reaction cyclo[C(CCH2)CCHCHCH]* → cyclo[CCCHCHCH]* + CH2C* on Co/Si-terminated CoSi2(110) by RPBE//rev-vdW-DF2 (remark: the barrier may be too low, as DFT didn't follow the whole path) → forward barrier Ea,fwd, referenced to the adsorbed reactant 1.78 eV
Al2O3 in R-3c, cleavage on the (01-11) plane, corundum-type structure, a corrugated cut whose sides interlock by 0.44 Å, with O outermost on both sides by r²SCAN (remark: this cut was chosen for its relaxed work, and a flat one may break fewer bonds) → rigid decohesion energy at an opening of 0.15 Å 0.259 J/m², rigid decohesion energy at an opening of 0.3 Å 0.846 J/m², rigid decohesion energy at an opening of 0.45 Å 1.563 J/m², rigid decohesion energy at an opening of 0.6 Å 2.300 J/m², rigid decohesion energy at an opening of 0.8 Å 3.206 J/m², rigid decohesion energy at an opening of 1.05 Å 4.144 J/m²
amorphous form of Ga2O3, O atom (bonded to 3 Ga; 2.78 Å from the defect) at an O vacancy (charge 0; the missing O was bonded to 3 Ga; nearest metals Ga at 1.4 Å, Ga at 1.7 Å, Ga at 2.3 Å, Ga at 3.3 Å and Ga at 3.4 Å) by r²SCAN (remark: not checked against measurements; a learned potential made the glass; includes a lasting rearrangement of the glass; with the core hole its sign may differ) → O 1s binding energy shift in the initial-state approximation, relative to the O mean in the pristine film 0.28 eV, initial-state chemical shift of the O 1s XPS binding energy from the same atom's defect-free value 0.50 eV
bare Cu(100), surface Cu atom (bonded to 8 Cu, and to Xe of the adsorbate; level with the adsorbate-free surface's top heavy atom) beside reacted XeF2 (split into Xe (on Cu) and 2 × F (on Cu)), coverage 0.99 per nm² by RPBE ΔSCF on r2SCAN+rVV10 geometries (remark: its lab check passed, but had no case like this; other products may be lower) → Cu 2p3/2 core-level binding energy (CLBE, Fermi-level reference, aligned to one measured peak) 932.51 eV, binding energy offset of the copper 2p3/2 photoemission peak from the substrate's own peak -0.30 eV
the gas-phase dissociative ionization e⁻ + ScCl3(thf) → ScCl2(thf)⁺ + Cl + 2 e⁻, thf: tetrahydrofuran by r2SCAN-D4//ωB97X-D3(BJ) (remark: not checked against measurements) → thermochemical threshold at 0 K 11.06 eV
cubic OsAl in No. 221, free-standing wire, 0.57 nm across and running along [111],, 10 atoms per unit cell, composition Al5Os5, T = 300 K, transport along the wire axis by PBEsol on rescaled r2SCAN geometries (remark: not checked against measurements; partly reconstructed from the ideal cut; functionals differ widely on its moments) → ballistic Landauer conductance 2.56 G₀, Sharvin conductance per unit area 0.766 ×10¹⁵ S/m², ratio of ballistic conductance per cross-sectional area to that of the bulk 0.550, conductivity relative to bulk at the same constant relaxation time 0.207, relative contribution of the majority spin channel to the total ballistic conductance 50 %
aluminium nitride (AlN), vacancy–C defect pair (VAl–CN), total magnetization (μB): 1 for q = -1, 0 for q = -2 by r²SCAN (remark: one charge is never the lowest (negative U); such values missed their lab check) → relaxation energy in charge state -1, from the equilibrium geometry of charge state -2 0.47 eV, Huang–Rhys factor on the q = -1 potential energy surface, starting from the q = -2 structure 6.8, effective mode energy in charge state -1, one-dimensional -1/-2 configuration coordinate 54 meV, relaxation energy in charge state -2, from the equilibrium geometry of charge state -1 0.54 eV, Huang–Rhys factor on the q = -2 potential energy surface, starting from the q = -1 structure 7.3, effective mode energy in charge state -2, one-dimensional -1/-2 configuration coordinate 60 meV
bare θ-TaN(0001), ending in Ta, C atom (in C5HF6O2; bonded to 3 F and C; one of 2 alike) of reacted hexafluoroacetylacetone (enol) (split into C5HF6O2 (on Ta) and H (on Ta)), coverage 1.12 per nm² by RPBE ΔSCF on r2SCAN+rVV10 geometries (remark: not checked against measurements; the surface is metastable, as it has a lower form; other products may be lower) → core-level C 1s binding-energy shift (relative to C bonded to 3 F and C in gaseous Hhfac, a mean over 2 such atoms, after adding the adsorbate-free surface's work function) -2.33 eV
amorphous InGaZnO4, Zn atom (bonded to 3 O; 3.50 Å from the defect) at an O vacancy holding one H (charge -1; as H on metal; the missing O was bonded to 2 Ga and 1 Zn; nearest metals Ga at 1.4 Å, Zn at 1.9 Å, Ga at 2.3 Å, Ga at 3.0 Å and Zn at 3.4 Å) by r²SCAN (remark: not checked against measurements; a learned potential made the glass; it may ionize in a larger cell; metals trap two of the electrons, and in HSE06 such forms are almost never as stable as charge +1; without the cell's charged background, about 0.2 eV higher per unit of positive charge; with the core hole its sign may differ) → Zn 1s binding energy shift in the initial-state approximation, relative to the Zn mean in the pristine film 0.67 eV, initial-state chemical shift of the Zn 1s XPS binding energy from the same atom's defect-free value -0.13 eV
amorphous oxide of Ga and Zn in the atomic ratio 1:5, O atom (bonded to 1 Ga and 3 Zn at 1.83 to 2.04 Å), defect-free, melt-quenched sample 6 by r²SCAN (remark: such values missed their lab check; a learned potential made the glass) → nuclear quadrupole coupling constant C_Q of ¹⁷O 2.77 MHz, asymmetry parameter of the nuclear quadrupole interaction 0.35
wurtzite GaN in P63mc, Ir on Ga's site, charge 0, spin 1, about Cs symmetry, nucleus: Ir with 4 N at 2.02 to 2.13 Å, part of the defect and with the most spin by DD-PBE0 on HSE06 geometries → site spin magnetisation (Voronoi-cell integration) 1.216 electrons
orthorhombic hafnium(IV) oxide (HfO2) in No. 29, (0 1 0) slab, polar orthorhombic structure, axes b < c < a, 20.1 Å slab, with a stepped cut in a cell of 5.24 × 10.10 Å, for the outermost O atom by r²SCAN → partial charge from Bader analysis -1.20 e, nearest O–Hf separation 1.932 Å
O transfer to the surface (MoOCl4* → MoCl4* + O*) on the Si-terminated Mo3Si(110) slab with a preadsorbed Cl layer of 7.4 atoms nm⁻², A = 1.35 nm² by rev-vdW-DF2 (remark: this method missed its lab check on clean surfaces' barriers; the layer rearranges into a higher form than its reference, and a lower one may exist) → forward barrier Ea,fwd, referenced to the adsorbed reactant 1.22 eV
Ta(SH)5 → Ta(SH)4 + SH (gas phase) by CCSD(T)//ωB97X-D3(BJ) (remark: not checked against measurements) → bond strength (BDE, 0 K) 2.57 eV
cubic gallium monophosphide (GaP) in No. 216, Ni substituting for Ga at the Ga core of a 30° Shockley partial, Burgers vector 1/6⟨112⟩, line along ⟨110⟩, glide plane (111), core structure: glide set, with its core atoms paired along the line, one defect per 15.4 Å of line by r²SCAN → dNN(Ni), bulk, q = -1 2.27 Å, Löwdin atomic charge on Ni in the bulk (q = -1) 0.83 e, Hirshfeld-projected atomic moment of nickel in the bulk for defect charge -1 1.23 Bohr magnetons
zinc-blende aluminum monophosphide in No. 216, substitutional Li impurity at the Al site (LiAl) by DD-RSH-CAM → charge-state transition level (1+/0) referenced to the VBM 0.14 eV, charge-state transition level (1+/0) under the CBM 2.35 eV
hexagonal vanadium(III) nitride (VN) in No. 187, substitutional Sn impurity at the N site (Sn_{N}) by optB86b-vdW on r2SCAN geometries (remark: not checked against measurements) → heat of solution of tin (references: bulk Sn, N2) 12.50 eV
monoclinic zirconium(IV) oxide, C interstitial (C_{i}), total spin moment of 1 μB in the -3 charge state and 0 μB in the -4 charge state, with a metastable structure in the -4 charge state by HISS (remark: one charge is never the lowest (negative U); the same atoms are lower as another defect; such values missed their lab check) → vertical optical transition energy for electron ionization at q = -4 2.73 eV
Ni diffusion along the symmetric tilt grain boundary of hcp Ru with boundary plane (11-24) and tilt axis [1-100] by GGA-PBEsol (remark: the same calculation in r2SCAN missed its lab check) → relative stability of substitutional Ni (energy above the lowest-energy Ni state there) 0.00 eV, energy of the Ni–vacancy complex on Ru sites above the most stable Ni configuration there 1.45 eV, ΔE of the Ni interstitial or interstitialcy vs. the most stable Ni configuration there 0.26 eV
bare beta-Si3N4 (0001), band of the antisymmetric N-C stretch of CH3 bonded to N (mixed with the rock of CH3 bonded to N; one mode per cell) at the reacting site after the step SiMe3(NMe2) → SiMe3* + NMe2*, simulation cell of 1.5 nm² by rev-vdW-DF2 (remark: not checked against measurements; the product may have lower forms) → integrated IR absorption intensity per cell, polarised along the surface normal 0.0 km/mol
BSG dielectric containing four boron atoms per 15 silicon atoms (represented by Si30B8O72), reaction Si-O + NH3 → Si-NH2 + H-O of one molecule with one Si-O bond, at one 1.63 Å bond picked for a low transition state and for a low product, with the attacked Si bonded to 4 O, and the leaving O to 1 B and 1 Si at an angle of 137° to the bond by r2SCAN+rVV10 (remark: this method missed its lab check on reaction energies; the glass is a bond-switching model) → change in Gibbs free energy on reaction at 1 bar per gaseous species and 25 °C 0.21 eV, change in Gibbs free energy on reaction at 1 bar per gaseous species and 400 °C 0.84 eV, change in Gibbs free energy on reaction at 1 bar per gaseous species and 900 °C 1.63 eV
cubic ordered AlSb0.125As0.875 in No. 216, Ag interstitial (Ag_{i}), chemically ordered alloy by r2SCAN with HSE06 band edges (remark: a lower state may be missing) → highest stable charge q 1 e, q_min (lowest stable charge state) 0.00 e
reactant complex of the gas-phase abstraction Pt(MeCp)(CH3)3 + O → Pt(cyclo[C(CH2)CHCHCHCH])(CH3)3 + OH, in the S = 1 spin state by r2SCAN-D4//ωB97X-D3(BJ) (remark: not checked against measurements) → H(298 K) − ΣH(free reactants, 298 K) -101.1 kJ/mol
clean InAs(110) surface, C atom (in CH3O; bonded to 3 H and O) of the adsorbed product of the step MeOH → OMe* + H* (MeOH dissociates at a bond to H), areal coverage of 0.64 per square nanometer by PBEsol ΔSCF on r2SCAN+rVV10 geometries (remark: not checked against measurements; the product may have lower forms) → binding-energy shift of the C 1s XPS peak relative to C attached to 3 H and one O in gaseous methyl alcohol -2.51 eV
Sc2Al in P63/mmc, randomly placed Sc atoms on Al sites, 5.9 per 100 lattice sites, or 18% of the Al sites by GGA-PBEsol → minimum interatomic distance r_min for Al-Al pairs 3.55 Å, smallest separation between any aluminum atom and its nearest scandium neighbour 2.77 Å, minimum interatomic distance r_min for Sc-Sc pairs 2.77 Å
amorphous oxide of Ga and Zn in the atomic ratio 1:1, O atom (bonded to 1 Ga and 3 Zn; 2.82 Å from the defect) at an O vacancy holding two H (charge 0; as two H on metals; the missing O was bonded to 2 Ga and 1 Zn; nearest metals Ga at 1.8 Å, Zn at 2.0 Å, Zn at 3.0 Å, Zn at 3.1 Å and Ga at 3.2 Å) by LAK on r2SCAN geometries (remark: such values missed their lab check; a learned potential made the glass; includes a lasting rearrangement of the glass) → nuclear quadrupole coupling constant C_Q of ¹⁷O -2.62 MHz
Mo(110) (clean surface), N atom (in C8H24N4Ta; bonded to 2 C and Ta, and to Mo of the surface; N-C 1.45 to 1.47 Å, N-Ta 2.35 Å, N-surface Mo 2.19 Å) of reacted Ta(NMe2)5 (split into C8H24N4Ta (on Mo) and C2H6N (on Mo)), areal coverage of 0.89 per square nanometer by r2SCAN ΔSCF on r2SCAN+rVV10 geometries (remark: not checked against measurements; other products may be lower) → core-level N 1s binding-energy shift (relative to N bonded to 2 C and Ta in gaseous Ta(NMe2)5, a mean over 5 such atoms, after adding the adsorbate-free surface's work function) 0.36 eV, initial-state part of the N 1s shift (relative to N bonded to 2 C and Ta in gaseous Ta(NMe2)5, a mean over 5 such atoms, after adding the adsorbate-free surface's work function) 2.44 eV, final-state (screening) part of the N 1s shift (relative to N bonded to 2 C and Ta in gaseous Ta(NMe2)5, a mean over 5 such atoms, after adding the adsorbate-free surface's work function) -2.08 eV
gaseous titanium tetrachloride (TiCl4), Cl atom (bonded to Ti; one of 4 alike), isolated molecule by all-electron r2SCAN ΔSCF on r2SCAN+rVV10 geometries → chemical shift ΔEb of the chlorine 2p3/2 binding energy relative to chlorine bonded to hydrogen in HCl vapour -1.33 eV
germanium (Ge), substitutional Pd impurity (PdGe), total magnetization (μB): 1 for q = -1, 0 for q = -2 by HSE (remark: the spin is unsure; such energies were too low in their lab check) → vertical optical transition energy for electron ionization at q = -2 0.25 eV, vertical luminescence energy for valence-band hole capture, initial defect charge -2 0.54 eV, vertical optical ionization energy, hole to the valence band, initial charge state -1 0.76 eV
P substituting for Ti at the coincidence interface of C54 TiSi2(001) with N-terminated TiN(111), one solute per 1.38 nm² of interface, 7:19 surface-cell match, rotation angle 4.2°, TiN under -3.1% and -3.6% in-plane strain, a shortest, c longest by r²SCAN (remark: not checked against measurements; an idealized interface, with no sites tried inside the TiN; the fracture surfaces are metastable; the conductor would break within itself first) → E_seg,FS (substitutional site in bulk TiSi2, solute on the TiSi2 fracture surface, negative if favourable) -6.26 eV
tetragonal zirconium(IV) silicate (ZrSiO4) in No. 141, vacancy–P defect pair (VO–PSi), lowest-energy structure taken separately for each charge by DD-r2SCAN (remark: not checked against measurements) → Ω_rel for q = +1 with EF at the valence-band maximum -3.9 Å³, relaxation volume in charge state +1 with the Fermi level at the conduction band minimum 0.4 Å³, dΔE_f/dε for (001) in-plane biaxial strain (positive in tension), q = +1, εF = 0 at the VBM 27 meV/%, rate of change of the formation energy with uniaxial-stress tensile strain along [100], q = +1, Fermi energy at the valence band edge, lowest value over orientations 4 meV/%, strain coefficient of the formation energy (tension positive) for uniaxial loading along [100] with free lateral relaxation, most positive over orientations, charge +1, Fermi level at EV 22 meV/%
anatase (titanium(IV) oxide), Au interstitial (Au_{i}), ground-state configuration along the migration path by GGA-PBEsol (remark: not checked against measurements) → Ω_rel for q = +1 with EF at the valence-band maximum 11.5 Å³, relaxation volume in charge state +1 with the Fermi level at the conduction band minimum 10.3 Å³